DFT results

We ran ωB97X-D3(BJ) on gaseous Mg(O2CH)⁺ (singlet, cation of: (formato)magnesium) and found that its distance from the magnesium centre to a ligand oxygen atom is 1.931 Å and its θ(O–Mg–O) is 69 °.
We ran r2SCAN+rVV10//rev-vdW-DF2 on the dissociation of Al(CH<sub>3</sub>CH(CH<sub>2</sub>)CH<sub>3</sub>)3Br* into Al(CH<sub>3</sub>CH(CH<sub>2</sub>)CH<sub>3</sub>)2Br* and CH<sub>3</sub>CH(CH<sub>2</sub>)CH<sub>3</sub>* on Al/Sc-terminated Al<sub>3</sub>Sc(111) (remark: this method puts whole depositions too far uphill) and found that its reaction energy relative to isolated adsorbed species, without coadsorbate interactions is -0.68 eV.
We ran DFT-PBEsol on Au_1 on Ir(111) (no reaction with the surface) (remark: the same calculation in r2SCAN+rVV10 missed its lab check) and found that its adatom adsorption energy vs. free atom, sign chosen so that positive means bound is 3.36 eV.
When one extra H2O molecule (intact or dissociated into two OH groups) in amorphous In-Ga-Zn-O (In:Ga:Zn = 1:2:1) (at a site beside a void where it rests at charge 0 as two hydroxyls, with O bonded to Zn at 2.02 Å, Ga at 2.05 Å, Ga at 2.05 Å, and O bonded to Zn at 2.03 Å, In at 2.12 Å) is calculated with HISS (remark: a learned potential made the glass; not checked against measurements, and a related check on crystals missed; one site in one model), the relative energy of the two-OH form (intact molecule taken as zero) is -0.51 eV.
We ran ωB97M-V//ωB97X-D3(BJ) on gaseous ZrCl(OEt) (name: chloro(ethoxo)zirconium) (remark: a ground state's spin is unsure) and found that its lowest-energy spin multiplicity is 3.
We ran PBE0-D3(BJ)//ωB97X-D3(BJ) on gaseous Ge(O)H2 (name: dihydridooxogermanium) (remark: not checked against measurements) and found that its electron affinity at the fixed neutral geometry is 0.58 eV, its electron affinity (adiabatic) is 1.15 eV and its vertical detachment energy (VDE) of the anion is 1.96 eV.
When tetrakis(dimethylamido)hafnium adsorbed on a full inhibitor layer of (dimethylamino)trimethylsilane (bound by SiMe3(NMe2) + H* → SiC3H9* + C2H7N; 2.7 per nm²), less one molecule per cell, on a-MoO<sub>3</sub> surface (4.1 OH nm⁻²) representing the native oxide of molybdenum (A = 1.46 nm², P = 10 Pa) is calculated with transition-state theory on r2SCAN+rVV10 (remark: not checked against measurements; one patch of a glass that a learned potential made; with estimated vibrations), the log10 of the equilibrium site occupancy (fraction of sites) by the intact molecule at 250 °C, neglecting reactions is -2.1.
We ran DFT-PBEsol on polar orthorhombic (Pca21) Hf<sub>0.5</sub>Zr<sub>0.5</sub>O<sub>2</sub> with Y on 6.25% of the cation sites and compensating vacancies on 1.56% of the O sites ((001)-oriented film, ε = -1% (biaxial), one Hf<sub>15</sub>Zr<sub>15</sub>Y<sub>2</sub>O<sub>63</sub> special quasirandom structure, monodomain, x1 along the long cell axis, x3 along P referenced to fluorite) (remark: not checked against measurements) and found that its stiffness coefficient C11 is 393 GPa, its stiffness coefficient C22 is 378 GPa, its stiffness coefficient C33 is 384 GPa, its stiffness coefficient C23 is 135 GPa, its stiffness coefficient C13 is 129 GPa and its stiffness coefficient C12 is 171 GPa.